Simulation summary

Al2In2N7Sc3 (R3m)
functional: vdW-DF2
remark: doubtful: it includes the strain energy of another functional's geometry
formation energy per atom: -1.0 eV atom⁻¹